crystal; symmetry; system; theory; remark; first plasmon energy Ep (best-conducting or mean polarisation) [eV]
monoclinic Li3BC2; Cm; -; r2SCAN, for the best-conducting or the mean polarisation; -; 3.39
Sr2Te5F2; Cmcm; -; r2SCAN, for the best-conducting or the mean polarisation; -; 4.39
tetragonal Ba2Pb5Te2; P4/nmm; -; r2SCAN, for the best-conducting or the mean polarisation; -; 11.00
cubic perovskite SrCuO3; -; -; r2SCAN, for the best-conducting or the mean polarisation; -; 4.62
tetragonal Li4Bi3; I4/mmm; -; r2SCAN, for the best-conducting or the mean polarisation; above a zero of ε1 at 2.67 eV that is too damped to count; 13.15
tetragonal Zr9Ru; P4/m; -; r2SCAN, for the best-conducting or the mean polarisation; above a zero of ε1 at 2.21 eV that is too damped to count; 16.34
orthorhombic Hf4ZrN6; Cmcm; -; r2SCAN, for the best-conducting or the mean polarisation; above a zero of ε1 at 2.03 eV that is too damped to count; 15.16
La3Al4O7; I4/mmm; -; r2SCAN, for the best-conducting or the mean polarisation; above a zero of ε1 at 2.54 eV that is too damped to count; 11.45
rhombohedral HfZrN2; R-3m; wavelength: 633, thickness: 10; r2SCAN, for the best-conducting or the mean polarisation; above a zero of ε1 at 0.85 eV that is too damped to count; 15.00
trigonal SrZr2N3; P-3m1; -; r2SCAN, for the best-conducting or the mean polarisation; -; 1.77
La2IrTe; R-3m; -; r2SCAN, for the best-conducting or the mean polarisation; above a zero of ε1 at 0.88 eV that is too damped to count; 12.20
rhombohedral Ca3Sc4O8; R-3m; -; r2SCAN, for the best-conducting or the mean polarisation; -; 2.00
Ca2Lu3Zn2N5; I4/mmm; -; r2SCAN, for the best-conducting or the mean polarisation; above a zero of ε1 at 1.49 eV that is too damped to count; 13.83
RbNaAu4; F-43m; -; r2SCAN, for the best-conducting or the mean polarisation; -; 2.42
tetragonal SnSbAs; P4/nmm; -; r2SCAN+rVV10, for the best-conducting or the mean polarisation; above a zero of ε1 at 5.54 eV that is too damped to count; 15.90
La3B15H2; I4/mmm; -; r2SCAN, for the best-conducting or the mean polarisation; -; 1.81
orthorhombic Nb2ON2F; Cmmm; -; r2SCAN, for the best-conducting or the mean polarisation; -; 1.90
monoclinic Tm5S7; C2/m; -; r2SCAN+rVV10, for the best-conducting or the mean polarisation; -; 1.34
cubic Sr8Ni7H24; Pm-3m; -; r2SCAN, for the best-conducting or the mean polarisation; -; 2.01
trigonal Mg15Ti2O14NF4; P-3m1; -; r2SCAN, for the best-conducting or the mean polarisation; -; 1.27
monoclinic TaW2O7F2; C2; -; r2SCAN, for the best-conducting or the mean polarisation; -; 1.56
monoclinic K4PdAu5; C2/m; -; r2SCAN, for the best-conducting or the mean polarisation; -; 6.53
cubic Sm4MgRh; F-43m; -; r2SCAN, for the best-conducting or the mean polarisation; -; 11.93
cubic KHg; Pm-3m; -; r2SCAN+rVV10, for the best-conducting or the mean polarisation; -; 2.71
tetragonal Ca6BiO6; I4/mmm; -; r2SCAN, for the best-conducting or the mean polarisation; -; 2.61
hexagonal YZrN2; P6_3/mmc; -; r2SCAN+rVV10, for the best-conducting or the mean polarisation; above a zero of ε1 at 1.25 eV that is too damped to count; 14.00
orthorhombic CsNdCuTe3; Cmcm; wavelength: 1550, thickness: 10; r2SCAN, for the best-conducting or the mean polarisation; above a zero of ε1 at 1.41 eV that is too damped to count; 10.93
tetragonal Hf5Te4; I4/m; -; r2SCAN, for the best-conducting or the mean polarisation; above a zero of ε1 at 2.01 eV that is too damped to count; 18.78
Ca4MnGe; P4/nmm; -; r2SCAN, for the best-conducting or the mean polarisation; above a zero of ε1 at 0.18 eV that is too damped to count; 10.85
orthorhombic MgPd2PtAl2; Pmc2_1; -; r2SCAN, for the best-conducting or the mean polarisation; above a zero of ε1 at 5.09 eV that is too damped to count; 17.84
orthorhombic Ca2GeSi3; Imm2; -; r2SCAN, for the best-conducting or the mean polarisation; above a zero of ε1 at 2.36 eV that is too damped to count; 14.90
triclinic Mo8O15N; P1; -; r2SCAN, for the best-conducting or the mean polarisation; above a zero of ε1 at 2.05 eV that is too damped to count; 11.36